DFT results

At the DFT (r2SCAN) level, a Zn atom (bonded to 3 O; to 4 O without the defect; 3.78 Å from the defect) at an O vacancy (charge 0; the missing O was bonded to 1 In and 3 Zn; nearest metals Zn at 1.7 Å, Zn at 1.7 Å, Zn at 1.7 Å, In at 2.5 Å and In at 3.4 Å) in amorphous In-Zn oxide (In:Zn = 1:5) (remark: such values missed their lab check; a learned potential made the glass) shows a zinc-67 quadrupolar coupling C_Q of 55.0 MHz and a quadrupolar asymmetry of 0.14.